DFT results

When C2 K2 Pt1 [P-3m1] (under biaxial strain of +4.5% in the (11-20) plane, other dimensions fixed) is calculated with PET-OMat-S (machine-learned potential), the energy difference ΔE with respect to the unstrained lattice is 52.36 meV per atom and the mean biaxial stress (tension positive) is 6.626 GPa.
In the lab, AgBr (Fm-3m) shows a formation enthalpy of -99.5 kJ/mol, or -0.516 eV/atom (298 K). We ran PET-OMAD-S (machine-learned potential) on rock-salt AgBr [Fm-3m] (started as rocksalt) and found that its formation energy from the elements is -0.37 eV per atom.
When C3 Ge1 Si4 [R3m] is calculated with r2SCAN+rVV10, the volume per atom is 13.3 Å^3/atom.
When C1 Hf2 N3 Ti2 [R-3m] is calculated with SevenNet-l3i5 (machine-learned potential), the elastic stiffness constant C44 is 161.4 GPa.
We ran GGA-PBE on Hg1 Pb1 Se1 Te1 [P3m1] and found that its volume per atom is 38.7 Å^3/atom.
When Ga1 In1 N3 Y1 [Cm] is calculated with GGA-PBEsol, the ⟨d_NN⟩ (In site, 4-fold coordination) is 2.137 Å.
When Mg5ZnSe6 [C2/m] is calculated with GGA-PBEsol, the bulk modulus B_0 is 68 GPa.
We ran PBE+D3(BJ) on HfSnSe4 [P-3m1] and found that its volume per atom is 25.1 Å^3/atom.
When Al1 Ba1 H1 Si1 [P3m1] ((10-10) plane strained biaxially by +2%) is calculated with PET-OMAD-S+D3(BJ) (machine-learned potential) (remark: without LO-TO splitting), the highest phonon wavenumber at q = 0 (without LO–TO splitting) is 1224 1/cm.
When unstrained ZnS (8H, P63mc) is measured, the band gap is 3.83 eV. We ran GGA-PBEsol on 8H-zinc(II) sulfide [P6₃mc] (under biaxial strain of +2% in the (0001) plane, other dimensions fixed) and found that its calculated direct gap E_g,dir is 1.888 eV.
We ran GGA-PBEsol on C5 Nb2 Ta2 W1 [R-3m] ((0001) plane strained biaxially by -1%) and found that its out-of-plane strain normal to (0001) is 0.837 %.
When Sr2HfNbO6 [P4/mmm] (+0.75% uniaxial strain along [110]) is calculated with GGA-PBE, the calculated bandgap energy is 0.00 eV.
When C2 In1 V1 [P6₃mc] is calculated with PET-OMat-S+D3(BJ) (machine-learned potential) (remark: without LO-TO splitting), the highest phonon wavenumber at q = 0 (without LO–TO splitting) is 899 1/cm.
We ran rSCAN on Ge1 Mg2 N4 Si1 [Pc] (+2% strain applied along the [100] axis) and found that its effective mass of electrons is 0.31 m₀.
We ran GGA-PBE on PbLa2SnO6 [R3] and found that its lowest zone-centre optic mode frequency (negative when imaginary) is 85.86 1/cm.
When Hf1 O6 Sn1 Sr2 [I4/m] is calculated with r²SCAN, the calculated direct gap E_g,dir is 5.049 eV.